Calculations on Fe$_3$MnPtNi in P4mm (biaxial ε$_∥$ = -0.75%, (001) plane) with DFT-PBEsol (remark: doubtful) yield a total magnetic moment per atom of 1.00 μB/atom.
Calculations on CoMgCr$_4$O$_8$ in F$\bar{4}$3m with DFT-r2SCAN (remark: not the ground state) yield a total magnetic moment per atom of 1.07 μB/atom.
Calculations on half-Heusler ZrCoSb (constrained to the ZrCoBi lattice) with DFT-HSE06 yield a total magnetic moment per atom of 0.00 μB/atom.
With DFT-PBE, we obtain for Mn$_5$Rh$_8$C$_4$ in Amm2 a total magnetic moment per atom of 0.30 μB/atom.
With DFT-r2SCAN, we obtain for MnMoN2 in P-6m2 (at 12 GPa) a total magnetic moment per atom of 0.00 μB/atom.
With DFT (LDA), we obtain for Bi$_2$MnGeTe$_5$ in P3m1 a total magnetic moment per atom of 0.55 μB/atom.
Calculations on CoAgAl$_2$ in P4/mmm with DFT-PBE yield a total magnetic moment per atom of 0.12 μB/atom.
With DFT-PBE, we obtain for AlCo$_6$InN$_2$ in P4/mmm (constrained to the ScCo$_6$InN$_2$ lattice) a total magnetic moment per atom of 0.51 μB/atom.
With DFT-r2SCAN, we obtain for Ag2CrO2F in C2/m a total magnetic moment per atom of 0.50 μB/atom.
With DFT-HSE06, we obtain for LiSbCr$_4$O$_8$ in Imm2 a total magnetic moment per atom of 0.00 μB/atom.
Calculations on bcc Fe in Im-3m with DFT-PBE yield a total magnetic moment per atom of 2.19 μB/atom. In experiments on it, the saturation moment per atom is 2.22 μB (from saturation magnetisation).
Calculations on CoPt$_2$Ni in Cmmm (biaxial ε$_∥$ = +1%, (010) plane) with DFT (LDA) yield a total magnetic moment per atom of 0.80 μB/atom.